First-principles data

At the HSE06 ΔSCF on r²SCAN+rVV10 geometries level, a C atom (in C10H14IrO4; bonded to 3 H and C; one of 4 alike) of the adsorbed product of the step Si-H* + Ir(acac)3 → Si-Ir(acac)2* + Hacac on H-terminated Si(100)-(2×1) (one H per dimer atom) (0.85 nm⁻² coverage) (remark: not checked against measurements; the product may have lower forms) shows a core-level C 1s binding-energy shift (relative to C bonded to 3 H and C in gaseous Ir(acac)3) of -0.28 eV.

At the PBEsol ΔSCF on r²SCAN+rVV10 geometries level, a C atom (in C8H24N4Ta; bonded to 3 H and N; one of 8 alike) of reacted Ta(NMe2)5 (split into C8H24N4Ta (on Al and Ru), C2H5N (on Al and Ru) and H (on Ru)) on clean RuAl(110) (1.00 nm⁻² coverage) (remark: not checked against measurements; other products may be lower) shows a core-level C 1s binding-energy shift (relative to C bonded to 3 H and N in gaseous Ta(NMe2)5, after adding the adsorbate-free surface's work function) of -0.40 eV.

At the PBEsol ΔSCF on r²SCAN+rVV10 geometries level, a C atom (bonded to 2 H and C, and to Ti of the surface; one of 2 alike) of intact adsorbed C2H4 on clean TiN(100) (0.86 nm⁻² coverage) (remark: not checked against measurements) shows a core-level C 1s binding-energy shift (relative to C bonded to 2 H and C in gaseous C2H4, after adding the adsorbate-free surface's work function) of -3.37 eV.

According to HSE06 ΔSCF, a C atom (bonded to 1 H at 1.10 Å and 3 Si at 1.92 to 2.15 Å; 2.2 Å from the defect's centre; 0.9 Å into the amorphous SiO2 from the interface at the Si face (0001) of 4H-SiC) at an O vacancy (charge +2; 2.0 Å into the amorphous SiO2 from the interface at the Si face (0001) of 4H-SiC) in a stack of nitrided SiO2 on the polar faces of 4H-SiC (remark: atoms' shifts narrowly missed their lab check; one small model of the interface; atoms move off their sites; includes this model's interface dipole) has a core-level C 1s binding-energy shift (relative to the mean line inside the 4H-SiC without the defect) of 1.42 eV.